HSE06@PBE gives an ultrathin sheet of Pt4Se5S3 (remark: doubtful) an electron affinity of 4.2 eV. AM05 gives SnGe3Si4C8 (R3m) a calculated band gap of 1.2 eV.